DFT results

tetragonal AlCaPdSi₂ (I4̄m2), +3.6% biaxial strain in the (100) plane, other dimensions held / r²SCAN / density of states within about 0.2 eV of the Fermi energy: 0.210 states/eV per atom / elastic strain energy: 32.75 meV atom⁻¹ / average of the two in-plane principal stresses (tension taken as positive): 7.613 GPa